{"compound": "Cs2SrF4", "space_group": "I4/mmm, no. 139", "method": "PBEsol", "remark": "without LO-TO splitting", "highest phonon wavenumber at q = 0 (without LO–TO splitting) [cm-1]": 360}
{"compound": "HfNbSn", "space_group": "I4/mmm, no. 139", "method": "BLYP", "atomic volume [Å^3/atom]": 22.1}